Calculations on the reaction ZnEt2 → ZnEt* + Et* (dissociative adsorption) on clean titanium (0001) surface (A = 1.19 nm² per surface cell) with r2SCAN+rVV10 (remark: not checked against measurements; r2SCAN+rVV10's magnetism here may be an artefact) yield a reaction energy (from the separated reactants to the product) of -2.69 eV and a reaction energy (from the separated reactants to the product, at the best site found) of -2.99 eV.

Calculations on a Si atom (bonded to 4 Si at 2.41 to 2.54 Å; 0.8 Å from the defect's centre; 4.0 Å into the Si from the interface) at a Si vacancy (charge -1; spin moment 1 μB; 4.6 Å into the Si from the interface) in a stack of HfO2/Si(001) with r2SCAN ΔSCF on HSE06 geometries (remark: atoms' shifts narrowly missed their lab check; one small model of the interface; the mean of any spin-split line; atoms move off their sites; the frozen core made Si's shifts 12% too large in test molecules) yield a core-level Si 2p binding-energy shift (relative to the mean line inside the Si without the defect) of 0.22 eV.

With r2SCAN+rVV10, we obtain for a free-standing (101) film of 6 cation layers cut from tetragonal (P42/nmc) HfO2 (indexed on a 3.6 × 3.6 × 5.2 Å cell, bare, doped with 2 La for Hf and 1 O vacancy per 45 Å² cell, dopants in the second cation layer) (remark: not checked against measurements; the doped film is only metastable) a mean change on doping in the bond vectors of cation layer 1 (counted from the face near the dopants) of 0.53 Å, a mean change on doping in the bond vectors of cation layer 2 (counted from the face near the dopants) of 0.43 Å, a mean change on doping in the bond vectors of cation layer 3 (counted from the face near the dopants) of 0.17 Å, a mean change on doping in the bond vectors of cation layer 4 (counted from the face near the dopants) of 0.07 Å, a mean change on doping in the bond vectors of cation layer 5 (counted from the face near the dopants) of 0.04 Å and a mean change on doping in the bond vectors of cation layer 6 (counted from the face near the dopants) of 0.02 Å.

Calculations on MoCl4* + H* → MoCl3* + HCl* on Mo3Si(110) (Si termination, precovered with 14.8 H per nm²) (in-plane cell area 1.35 nm²) with RPBE//rev-vdW-DF2 (remark: the layer rearranges into a higher form than its reference, and a lower one may exist; the clean surface's value is doubtful; the barrier may be too low, as DFT didn't follow the whole path; only an estimate, as no saddle converged) yield an energy of the transition state less that on the clean surface, both relative to the gas of 1.68 eV.

Calculations on GaAlAs2 (space group P-4m2) in which Mg replaces 6.25% of the Ga atoms (6.8×10²⁰ cm⁻³) (ordered-alloy model without spin-orbit coupling, periodic arrangement of neutral dopant atoms, undoped bulk r2SCAN cell dimensions) with HSE06 on r2SCAN geometries (remark: not checked against measurements) yield a shift on doping of the lowest level into which the conduction band edge splits of 0.036 eV, a spectral weight of the lowest level into which the conduction band edge splits of 70 %, a shift on doping of the second-lowest level into which the conduction band edge splits of 0.261 eV, a spectral weight of the second-lowest level into which the conduction band edge splits of 15 %, a shift on doping of the third-lowest level into which the conduction band edge splits of 0.588 eV and a spectral weight of the third-lowest level into which the conduction band edge splits of 9 %.

Calculations on the dissociation of adsorbed TaI5 into adsorbed TaI4 and I on the Cl-covered, Si-terminated TaSi2(10-12) surface (7.9 Cl nm⁻²) (in-plane cell area 1.53 nm²) with harmonic transition-state theory on RPBE//rev-vdW-DF2 (remark: the surface itself rearranges; the layer rearranges into a lower form than its reference; an adsorbed state may be short-lived; counts from the reactant's rearranged layer; the top may be too high, as its layer is in a higher form than the reactant's; may include a further rebuilding of the surface; only an estimate, as no saddle converged; may be too fast, as any rise to the separated fragments isn't counted; the reactant is unbound in this method, so this means little) yield a log10 of the forward rate constant in s⁻¹ (200 °C) of 2.1, a log10 of the forward rate constant in s⁻¹ (300 °C) of 3.9 and a log10 of the forward rate constant in s⁻¹ (400 °C) of 5.2.

Calculations on an O atom (bonded to 2 In, 1 Ga and 1 Zn; to 1 In, 1 Ga and 1 Zn without the defect; 3.40 Å from the defect) at an O vacancy with one H 2.9 Å away (charge -1; as H on metal; the missing O was bonded to 2 In and 2 Ga; the metals nearest to the vacant site are Zn at 0.9 Å, In at 2.2 Å, In at 2.4 Å, Ga at 2.6 Å and Zn at 3.4 Å) in amorphous phase of In-Ga-Zn-O with 2:3:1 cation stoichiometry with LAK on r2SCAN geometries (remark: such values missed their lab check; a learned potential made the glass; metals trap two of the electrons, and in HSE06 such forms are almost never as stable as charge +1) yield a quadrupole coupling C_Q of ¹⁷O of 3.10 MHz.

With rev-vdW-DF2//r2SCAN+rVV10, we obtain for the reaction O-H* + ZnEt2 → O-ZnEt* + C2H6 (first ligand exchange) on chlorinated α-Al2O3(0001), with 5.1 terminal Cl and 5.1 bridging OH per nm² (A = 1.37 nm² per surface cell) (remark: not checked against measurements) an adsorption energy before reaction (negative if bound) of -0.26 eV, a reaction energy (from the separated reactants to the separated products) of -1.20 eV, a reaction energy (from the separated reactants to the separated products, at the best site found) of -1.57 eV, a reaction energy (from the separated reactants to the adsorbed products, before desorption) of -1.36 eV and a desorption energy of the gaseous product of 0.16 eV.

Calculations on a bilayer of GaSe-type In2SSe (S-In-In-Se from the bottom) in AbbA BccB stacking (sites lettered from the bottom, anions in capitals) with rev-vdW-DF2 (remark: not checked against measurements; sensitive to the choice of valence shells) yield an interlayer spacing between the facing atomic planes of 2.964 Å.

Calculations on a surface Pt atom (bonded to 9 Pt, and to W of the adsorbate; 0.1 Å above the adsorbate-free surface's top heavy atom; Pt-Pt 2.71 to 2.93 Å, Pt-adsorbate W 2.65 Å; one of 2 alike) beside the adsorbed product of the step W(CO)5* → W(CO)4* + CO* (earlier: W(CO)6 dissociates at its bond to CO) on pristine platinum (111) substrate (surface coverage 0.94 nm⁻²) with RPBE ΔSCF on r2SCAN+rVV10 geometries (remark: its lab check passed, but had no case like this; the program warned about the relaxation's electronic state; the product may have lower forms) yield a core-level Pt 4f7/2 binding energy (from the Fermi level, calibrated to one measured line) of 71.28 eV and a core-level Pt 4f7/2 binding-energy shift (relative to the substrate's own line) of 0.22 eV.

Calculations on Si(OH)3-OH(aq) hydrolysis via Si–O scission (associative route in pure H₂O, 4 explicit waters in addition to the reactants) with LC-ωPBE-D3(BJ)/SMD//B3LYP-D4 (remark: this method missed its lab check) yield a Gibbs energy of the reactant complex relative to the separated reactants (25 °C) of 18.1 kJ/mol, a Gibbs energy of the first intermediate relative to the separated reactants (adduct, 25 °C) of 86.6 kJ/mol, a Gibbs energy of the second intermediate relative to the separated reactants (adduct, 25 °C) of 60.6 kJ/mol, a Gibbs energy of the third transition state relative to the separated reactants (Si-O breaks, 25 °C) of 67.3 kJ/mol and a Gibbs energy of the product complex relative to the separated reactants (25 °C) of 14.2 kJ/mol.

Calculations on a pair of neutral Os and Tl atoms in vacuum (lowest-energy state found, with respect to the isolated atoms) with scalar-relativistic MP2 (remark: not checked against measurements; lacks spin-orbit coupling, which matters here) yield an interaction energy (1.2 Å apart) of 146.5 eV, an interaction energy (1.3 Å apart) of 95.84 eV, an interaction energy (1.4 Å apart) of 62.73 eV, an interaction energy (1.5 Å apart) of 41.13 eV, an interaction energy (2 Å apart) of 2.794 eV and an interaction energy (2.4 Å apart) of -1.314 eV.

Calculations on gaseous Y(CH3O)Cl2 with ωB97X-D3(BJ) yield a dipole moment of 3.34 D.

With r²SCAN, we obtain for an O atom (bonded to 1 Ga and 3 Zn; 3.04 Å from the defect) at an O vacancy holding one H (charge -1; as H on metal; the missing O was bonded to 1 Ga and 3 Zn; nearest metals Ga at 1.8 Å, Zn at 2.1 Å, Zn at 2.2 Å, Zn at 2.8 Å and Zn at 3.2 Å) in amorphous Ga-Zn oxide (Ga:Zn = 1:2) (remark: such values missed their lab check; a learned potential made the glass; metals trap two of the electrons, and in HSE06 such forms are almost never as stable as charge +1) a quadrupole coupling C_Q of ¹⁷O of -2.04 MHz and a field-gradient asymmetry η of 0.71.

With HSE, we obtain for Hf on In's site near the interface of amorphous HfO2 on amorphous In2O3 (3.0 Å into the amorphous In2O3 from interface 1, at a site bonded to 6 O) (remark: one site in one model; the glass itself may hold the carrier; includes a wider rearrangement of the stack; involves a charge at which the stack's own anions bond to each other; not converged with the cell's size; includes rebonding) a mass-weighted displacement ΔQ between the charge states (+3/+1) of 26.3 amu^½ Å.

Calculations on an O atom (bonded to 1 In and 2 Ga at 1.87 to 2.37 Å) in amorphous In-Ga-O with In:Ga = 2:1 (no defects, quench #5) with LAK on r2SCAN geometries (remark: such values missed their lab check; a learned potential made the glass) yield a quadrupole coupling C_Q of ¹⁷O of 5.59 MHz.